We ran RPBE on the CsCl-type IrAl(110) / 4 atomic planes of bcc Ta(110) / CsCl-type IrAl(110) junction (bottom-to-top order, 4:6:4 commensurate interface supercell (surface cells per layer), max. strain 3.1%, layer-to-layer twist of close-packed rows 16°, then 16°) (remark: the same calculation in r2SCAN missed its lab check; an idealized interface) and found that its work of adhesion (between the lower IrAl and the Ta) is 3.67 J/m².
When a surface Co atom (bonded to 9 Co, and to N of the adsorbate; 0.3 Å above the adsorbate-free surface's top heavy atom) beside intact adsorbed NMe3 on bare Co(0001) (coverage 1.19 per nm²) is calculated with r2SCAN on r2SCAN+rVV10 geometries, the net Bader charge of the cobalt atom in the ground state is 0.16 e, the final-state partial charge on Co from Bader analysis, including the charge of the core hole is 0.04 e, the Co atomic spin moment (ground state) is 1.86 μ_B and the Co atomic spin moment (core-hole state) is 0.58 μ_B.
When B on Si's site next to interstitial F in zinc-blende SiGe (F-43m) (an ordered alloy, charge -1, spin 1/2, about C3v symmetry, nucleus: F with 1 B at 1.43 Å, part of the defect, 2.2 Å from the atom with the most spin) is calculated with HSE06 (remark: this charge is never the stable one; probably depends on the cell's size), the spin density integrated over the atom's Voronoi cell is 0.036 electrons, the integrated s spin density inside the atomic PAW sphere is 0.004 electrons and the atomic p spin population ρ_p (PAW sphere) is 0.007 electrons.
When interstitial phosphorus in GaP (charge -1, C2 symmetry, local vibrational mode: the 2nd highest of 4 found about its light atoms) is calculated with r²SCAN, the harmonic wavenumber is 446 cm^-1 and the vibrational wavenumber in the harmonic approximation using a cell with 64 sites and a single k point is 443 cm^-1.
When vacancy-mediated iron diffusion in MoN (Pnma, No. 62) (Mo-site substitution plus Mo vacancy, b < c < a cell convention) is calculated with r²SCAN (remark: not checked against measurements; the perfect host can distort, which makes this less sure; activation energies built on it missed their lab check), the energy barrier for migration parallel to [010] is 2.34 eV, the upper bound on E_m for in-plane migration in (100) is 2.68 eV, the upper bound on the 3D migration barrier is 3.04 eV and the highest saddle-point energy for solute jumps, relative to the most stable solute–vacancy pair is 1.28 eV.
We ran RPBE//rev-vdW-DF2 on Ni(tmeda)Cl2* + AlH(CH3)2* → Ni(tmeda)Cl* + AlH(CH3)2Cl* on the Al-terminated NiAl(100) surface (tmeda: tetramethylethylenediamine) (remark: the barrier may be far too high, as the path may not begin at the reactant's lowest pose; only an estimate, as no saddle converged) and found that its activation barrier with respect to the separately adsorbed reactants is 0.47 eV.
We ran r²SCAN on RuSi (Pm-3m, No. 221) (under uniaxial compression along [100], all other stress components relaxed) and found that its Ru–Ru bond length (most elongated bond, 10% compressive strain) is 2.987 Å.
When a technetium atom occupying a silicon lattice site in 4H-SiC (P63mc, No. 186) (4H polytype, charge -1, on the Si site with 4 C at 1.89 to 1.90 Å, atom: Si with 4 C at 1.83 to 1.90 Å, 3.1 Å from the defect) is calculated with HSE06 ΔSCF on r2SCAN geometries (remark: such values missed their lab check; the frozen core may make Si's shifts 10 to 20% too large), the Si 2p BE shift referenced to the same crystallographic site in the pristine host is -0.59 eV and the ΔE_B(Si 2p) relative to the perfect-crystal Si site average is -0.61 eV.
When HfO2:Y (Pca2₁, 12.5% cation-site substitution, 3.12% of O sites vacant for charge balance) (in-plane cell vectors of the polar phase's (111) plane scaled by -2% biaxial strain, own orientation of lowest energy, one special quasi-random Hf28Y4O62 cell) is calculated with LDA (remark: not checked against measurements), the energy relative to the polar orthorhombic Pca2_1 film is -0.4 meV per formula unit.
When the reaction Rh(CH2CHCHCH2)(Cp)* + O* → Rh(cyclo[CCHCHCHCH])(CH2CHCHCH2)* + OH* on Rh(100) is calculated with r2SCAN+rVV10//rev-vdW-DF2 (remark: the same calculation in rev-vdW-DF2 missed its lab check; an adsorbate's ring lies on the surface, and has nearly left its metal; a lower path, on which other bonds change too, may exist), the activation barrier with respect to the separately adsorbed reactants is 1.76 eV.
We ran r2SCAN with semicore states on an O atom (bonded to 2 In and 2 Ga at 1.86 to 2.36 Å) in amorphous In-Ga oxide (In:Ga = 1:2) (defect-free, quenched sample 8) (remark: such values missed their lab check; a learned potential made the glass) and found that its NQCC C_Q for ¹⁷O is -2.70 MHz.
When wurtzite ZnO with Na on 25% of the cation sites and In on 25% of the cation sites (stress-free, one quasi-random Zn24Na12In12O48 cell, single domain) is calculated with r2SCAN+rVV10 (remark: this method missed its lab check; uncertain, as one strain is very soft), the piezoelectric tensor component d31 is -53.6 pm/V and the piezoelectric tensor component d15 is -15.5 pm/V.
When the etch step (*Ge)(*GeH)2GeF + HCl(g) → (*GeH)2GeClF + *GeH (HCl breaking the Ge-Ge back bond) on Ge(110), with one H on each top Ge atom (1.36 nm² cell) is calculated with r2SCAN+rVV10, the difference in outward supercell dipole between the transition state and the starting surface (TS minus surface) is -0.03 e Å, the net charge on the reacting Cl atom at the transition state from Hirshfeld population analysis is 0.05 e, the net charge on the reacting H atom at the transition state from Hirshfeld population analysis is 0.04 e and the change Δp in the outward component of the cell's electric dipole moment from the starting surface to the final state with products adsorbed is -0.27 e Å.
We ran HSE06 on a palladium atom occupying a gallium lattice site in beta-Ga2O3 (C2/m, No. 12) (charge 0, spin 1/2, on the Ga site with 6 O at a mean 2.00 Å, about C1 symmetry, nucleus: Ga with 6 O at 1.89 to 2.10 Å, 3.08 Å from the atom with the most spin) and found that its C_Q(⁶⁹Ga) is -10.2 MHz, its η is 0.76, its spin density integrated over the atom's Voronoi cell is 0.000 electrons and its integrated s spin density inside the atomic PAW sphere is -0.001 electrons.
We ran r²SCAN on a zirconium atom occupying an aluminum lattice site paired with a zirconium atom occupying an aluminum lattice site in corundum (Al2O3) (charge -2, atom: Zr with 6 O at 2.11 to 2.27 Å and 1 Zr at 2.49 Å, part of the defect) and found that its net Bader charge on Zr in the ground state is 1.52 e.
When the aqueous cleavage of the Zn-O bond of Zn(OH)(H2O)2-OZn(OH)(H2O)2 (a cluster model of an oxide of In, Ga, Zn or Sn, such as IGZO or ITO) by two HF (3 additional explicit water molecules, 1 M preassociated etchant, incoming ligand binds to the metal first) is calculated with ωB97M-V/SMD//B3LYP-D4 (remark: this method missed its lab check; in ωB97M-V/SMD it lies below a neighboring minimum, so is no barrier from that side; includes the metal's uptake of water; the metal may hold too few waters; forms with a further bridge, which can be much lower, were left out), the Gibbs free energy of the fourth transition state (Zn-O bond cleavage) relative to the separated reactants at 25 °C is -45.3 kJ mol⁻¹.